When Ga on Hf's site next to Ta on Hf's site in HfZrO4 (Pc) (polar orthorhombic phase, Hf and Zr in alternate (001) planes, charge 0) is calculated with r2SCAN meta-GGA (remark: such values missed their lab check, which had only other elements), the initial-state Zr 3d binding-energy shift from the perfect crystal (one atom 4.9 Å from the defect's centre) is 0.15 eV and the initial-state Hf 4f binding-energy shift from the perfect crystal (one atom 5.5 Å from the defect's centre) is -0.13 eV.